Q: What does DFT-PBEsol give for a neutral zinc monovacancy in trigonal CaMgZn₂Al₂ in P3̄m1, trigonal (supercell size: 36 atoms, reference: pure elements)?
A: The energy of formation is 1.22 eV.

Task: estimate the DFT-HSE06 result for bismuth on the tantalum site in orthorhombic Ta₂O₅ in Cmmm, orthorhombic (dopant: Bi, 12.5%).
Answer: cell length a 3.859 Å, cell parameter along the b axis 13.11 Å, unit-cell edge length c 3.861 Å, doped-site bond distance d_avg, averaged over the 6 nearest neighbours 2.053 Å and relative change in volume per atom 1.630 %

Q: What does OFR2 give for AuCrTe2 in R-3m?
A: The density of electronic states g(E) within roughly 0.2 eV on either side of the Fermi level is 0.106 states/eV per atom, the spin polarization P close to the Fermi level is 83.13 % and the maximum site-projected spin moment is 3.122 μ_B.

Task: estimate the r²SCAN+rVV10 result for the (001) surface of YP5 in P21/m (10.3 Å film).
Answer: calculated bandgap 0.00 eV

Q: What does vdW-DF-C09 give for a (001) film of HfNb₂Ge (slab thickness of about 8 Å, surface indexed in the ordered cell)?
A: The density of electronic states g(E) within roughly 0.2 eV on either side of the Fermi level is 0.915 states/eV per atom.

Task: estimate the optB88-vdW result for orthorhombic Pd₈AgZn₂ in Immm, orthorhombic.
Answer: density of electronic states g(E) within roughly 0.4 eV on either side of the Fermi level 0.906 states/eV per atom

Task: estimate the r²SCAN+D3(BJ)-ATM result for the (001) surface of HfGaAl in P4/nmm (20.9 Å film).
Answer: WF 4.17 eV

Task: estimate the r²SCAN+D4 result for a (100)-oriented orthorhombic Cu₂SiSe₃ surface in Cmc2₁, orthorhombic (17.2 Å slab).
Answer: IP 4.94 eV

Q: What does MS-B86bl give for a (110)-oriented cubic Na₂LiRhH₆ surface in Fm3̄m, cubic (10.2 Å slab) (remark: doubtful: the run may have ended in a false, metastable or unconverged electronic or spin state)?
A: The CBM depth below vacuum is 2.49 eV.

Task: estimate the DFT-r2SCAN result for chlorine on the selenium site (site 1 of 5) in trigonal Zn₆Se₅Te in P3m1, trigonal (dopant: Cl, 5%).
Answer: cell length a 4.075 Å, unit-cell edge length c 19.95 Å, doped-site bond distance d_avg, averaged over the 4 nearest neighbours 2.624 Å and relative change in volume per atom 0.948 %

Task: estimate the PBEsol+SOC result for cadmium on the indium site in orthorhombic In₂MnTeO₈ in Cmmm, orthorhombic (substitution level 1/4).
Answer: cell spin magnetic moment 4.998 μ_B, maximum site-projected spin moment 2.639 μ_B and maximum absolute site-resolved orbital moment m_orb 0.019 μ_B

Task: estimate the PET-OMat-S (machine-learned potential) result for a (001)-oriented orthorhombic TaNb₂W₂Si₁₀ surface in Fmmm, orthorhombic (11.4 Å slab).
Answer: surface energy γ 2.06 J m⁻²

Task: estimate the SevenNet-0 (machine-learned potential) result for rhombohedral ordered Cd₀.₅Zn₀.₅S₀.₇₅Se₀.₂₅ in R3m, rhombohedral.
Answer: volume per atom 24.0 A^3/atom

Task: estimate the r²SCAN+D3(BJ) result for sulfur on the tellurium site in tetragonal Hf₃Te₂ in I4/mmm, tetragonal (dopant: S, 25%).
Answer: cell length a 3.613 Å, unit-cell edge length c 18.14 Å, doped-site bond distance d_avg, averaged over the 5 nearest neighbours 2.664 Å and relative change in volume per atom -4.052 %

Q: What does DFT (LDA) give for iron on the molybdenum site in α-MoO₃ (dopant: Fe, 25%)?
A: The cell spin magnetic moment is 2 μ_B and the maximum site-projected spin moment is 1.330 μ_B.

Q: What does PBEsol+DMFT give for a (10-10) film of RbVBr3 (about 13 Å thick)?
A: The long-time d-shell moment in the paramagnet (maximum over sites) is 2.953 μ_B and the max. instantaneous d moment is 3.046 μ_B.

Task: estimate the DFT-HSE06 result for the (010) surface of TiSiC2 in Pmc21 (11.9 Å film).
Answer: CBM depth below vacuum 3.02 eV

Q: What does optB88-vdW give for a neutral O interstitial in NbMoS2Se2 in Pmm2 (24-atom cell)?
A: The density of electronic states g(E) within roughly 0.4 eV on either side of the Fermi level is 0.462 states/eV per atom.

Q: What does DFT-r2SCAN give for neutral oxygen in an interstitial position in rhombohedral PtCu₆ in R3̄, rhombohedral (Cu-rich limit, 28-atom supercell)?
A: The energy of formation is 0.03 eV.

Q: What does SevenNet-0 (machine-learned potential) give for monoclinic Ti₄W in P2₁/m, monoclinic?
A: The volume per atom is 16.7 A^3/atom.

Q: What does SevenNet-l3i5+D3(BJ) (machine-learned potential) give for triclinic Y₄Hf₃O₁₂ in P1̄, triclinic?
A: The volume per atom is 13.2 A^3/atom.

Task: estimate the WC result for a (110)-oriented tetragonal MoMn₂Ga surface in P4/mmm, tetragonal (8.4 Å slab) (remark: doubtful).
Answer: WF 4.49 eV

Q: What does MS1 give for the (001) surface of NbNi2 in I4/mmm (7.8 Å film)?
A: The WF is 5.04 eV.

Task: estimate the r²SCAN+D3(BJ)-ATM result for rhodium on the germanium site in rutile GeO₂ in P4₂/mnm, tetragonal (substitution level 1/8).
Answer: substitutional energy 3.17 eV

Q: What does DFT-PBEsol give for the (110) surface of Cu2STe in I-42d (7.7 Å film)?
A: The WF is 5.33 eV.

Q: What does DFT (LDA) give for a neutral aluminum monovacancy (next to 4 Al, 2 B and 8 Ru) in tetragonal Ru₄Al₃B₂ in P4/mmm, tetragonal (supercell size: 36 atoms, reference: pure elements) (remark: doubtful: it includes the strain energy of another functional's geometry)?
A: The energy of formation is 3.33 eV.

Task: estimate the DFT-HSE06 result for Ag substituting for Pt (9-fold site) in HfPt2NiSi4 in Pm (1 in 8).
Answer: substitutional energy 2.28 eV

Task: estimate the DFT-r2SCAN result for the (0001) surface of Fe7Co2 in P-3m1 (21.8 Å film).
Answer: net magnetic moment μ 2.51 μB/atom

Q: What does DFT-HSE06 give for a (112̄0)-oriented rhombohedral NaF₃ surface in R3̄m, rhombohedral (5.6 Å slab)?
A: The surface energy γ is 0.24 J m⁻².

Q: What does DFT-PBEsol give for orthorhombic SrCu₂O₃ in Cmmm, orthorhombic?
A: The density of electronic states g(E) within roughly 0.4 eV on either side of the Fermi level is 0.301 states/eV per atom.

Task: estimate the r²SCAN+SOC result for a (100)-oriented tetragonal HfPd₂Cu surface in I4/mmm, tetragonal (5.9 Å slab) (remark: doubtful: it includes the strain energy of another functional's geometry).
Answer: surface energy γ 2.16 J m⁻²

Q: What does DFT-PBEsol give for Al3B2N4P in Imm2?
A: The formation energy per atom is -0.91 eV per atom.